* CoSi4 (P3121): DFT-r2SCAN unscreened Drude plasma energy 2.30 eV, minimum unscreened plasma energy over polarizations 2.22 eV, lowest plasmon energy ħω_pl 20.52 eV, absorptance averaged over the solar spectrum in the opaque limit 45 %, light transmittance τ_v of a 10 nm layer 13 %, width of the hyperbolic region 0.00 eV
* Mo7V (R-3m): DFT-r2SCAN unscreened Drude plasma energy 7.21 eV, minimum unscreened plasma energy over polarizations 7.11 eV, lowest plasmon energy ħω_pl 11.17 eV, localised surface plasmon Q factor (−ε_1/ε_2) for 633 nm light 0.05, absorptance averaged over the solar spectrum in the opaque limit 34 %, light transmittance τ_v of a 10 nm layer 15 %
* SnAl2Ru3 (P4/mmm): DFT-r2SCAN unscreened Drude plasma energy 6.50 eV, minimum unscreened plasma energy over polarizations 6.20 eV, lowest plasmon energy ħω_pl 21.51 eV, absorptance averaged over the solar spectrum in the opaque limit 43 %, light transmittance τ_v of a 10 nm layer 38 %, width of the hyperbolic region 0.00 eV
* ReYB4 (Pbam): DFT-r2SCAN unscreened Drude plasma energy 2.52 eV, minimum unscreened plasma energy over polarizations 2.01 eV, lowest plasmon energy ħω_pl 21.43 eV, absorptance averaged over the solar spectrum in the opaque limit 53 %, light transmittance τ_v of a 10 nm layer 28 %, width of the hyperbolic region 0.00 eV
* LaSc3Al4 (Pmma): DFT-r2SCAN unscreened Drude plasma energy 2.65 eV, minimum unscreened plasma energy over polarizations 2.41 eV, lowest plasmon energy ħω_pl 13.68 eV, localised surface plasmon Q factor (−ε_1/ε_2) for 633 nm light 0.02, absorptance averaged over the solar spectrum in the opaque limit 43 %, light transmittance τ_v of a 10 nm layer 21 %
* CuPd3Y4 (Pmm2): DFT-r2SCAN unscreened Drude plasma energy 4.11 eV, minimum unscreened plasma energy over polarizations 3.05 eV, lowest plasmon energy ħω_pl 11.72 eV, localised surface plasmon Q factor (−ε_1/ε_2) for 633 nm light 0.22, absorptance averaged over the solar spectrum in the opaque limit 41 %, light transmittance τ_v of a 10 nm layer 34 %
* Zn3In3Ga8 (Immm): DFT-r2SCAN unscreened Drude plasma energy 6.95 eV, minimum unscreened plasma energy over polarizations 6.31 eV, lowest plasmon energy ħω_pl 12.83 eV, localised surface plasmon Q factor (−ε_1/ε_2) for 633 nm light 1.5, absorptance averaged over the solar spectrum in the opaque limit 14 %, light transmittance τ_v of a 10 nm layer 9 %
* MgPd9Zn2 (P4/mmm): DFT-r2SCAN unscreened Drude plasma energy 5.30 eV, minimum unscreened plasma energy over polarizations 5.20 eV, localised surface plasmon Q factor (−ε_1/ε_2) for 633 nm light 0.42, absorptance averaged over the solar spectrum in the opaque limit 31 %, light transmittance τ_v of a 10 nm layer 24 %, width of the hyperbolic region 0.00 eV
* Sc2Y (R-3m): DFT-r2SCAN unscreened Drude plasma energy 2.45 eV, minimum unscreened plasma energy over polarizations 1.39 eV, lowest plasmon energy ħω_pl 12.56 eV, localised surface plasmon Q factor (−ε_1/ε_2) for 633 nm light 0.11, absorptance averaged over the solar spectrum in the opaque limit 44 %, light transmittance τ_v of a 10 nm layer 27 %
* TlNd3 (Pm-3m): DFT-r2SCAN unscreened Drude plasma energy 3.10 eV, lowest plasmon energy ħω_pl 10.72 eV, localised surface plasmon Q factor (−ε_1/ε_2) for 633 nm light 0.40, absorptance averaged over the solar spectrum in the opaque limit 40 %, light transmittance τ_v of a 10 nm layer 26 %, average interband contribution to Im(ε) in the 800–2500 nm range 38
* CuK2Te2 (C2/m): r2SCAN+rVV10 unscreened Drude plasma energy 2.24 eV, minimum unscreened plasma energy over polarizations 0.18 eV, lowest plasmon energy ħω_pl 1.83 eV, width of the transparency window above the plasmon 1.38 eV, absorptance averaged over the solar spectrum in the opaque limit 64 %, light transmittance τ_v of a 10 nm layer 97 %
* Ag2Zn2Al3 (C2/m): DFT-r2SCAN unscreened Drude plasma energy 6.75 eV, minimum unscreened plasma energy over polarizations 5.30 eV, lowest plasmon energy ħω_pl 13.03 eV, localised surface plasmon Q factor (−ε_1/ε_2) for 633 nm light 0.58, absorptance averaged over the solar spectrum in the opaque limit 23 %, light transmittance τ_v of a 10 nm layer 11 %
* AuHfSi (Cmcm): DFT-r2SCAN unscreened Drude plasma energy 4.67 eV, minimum unscreened plasma energy over polarizations 2.84 eV, lowest plasmon energy ħω_pl 14.51 eV, absorptance averaged over the solar spectrum in the opaque limit 44 %, light transmittance τ_v of a 10 nm layer 21 %, width of the hyperbolic region 0.00 eV
* Cu2PtLa (R3m): DFT-r2SCAN unscreened Drude plasma energy 4.01 eV, minimum unscreened plasma energy over polarizations 2.65 eV, lowest plasmon energy ħω_pl 8.80 eV, localised surface plasmon Q factor (−ε_1/ε_2) for 633 nm light 0.34, absorptance averaged over the solar spectrum in the opaque limit 41 %, light transmittance τ_v of a 10 nm layer 30 %
* Al5Zn3La2 (P-4m2): DFT-r2SCAN unscreened Drude plasma energy 3.18 eV, minimum unscreened plasma energy over polarizations 2.45 eV, lowest plasmon energy ħω_pl 13.31 eV, localised surface plasmon Q factor (−ε_1/ε_2) for 633 nm light 0.21, absorptance averaged over the solar spectrum in the opaque limit 36 %, light transmittance τ_v of a 10 nm layer 17 %
* La4AsP2S (Imma): r2SCAN+rVV10 unscreened Drude plasma energy 3.37 eV, lowest plasmon energy ħω_pl 1.08 eV, width of the transparency window above the plasmon 0.37 eV, absorptance averaged over the solar spectrum in the opaque limit 67 %, light transmittance τ_v of a 10 nm layer 51 %, width of the hyperbolic region 0.00 eV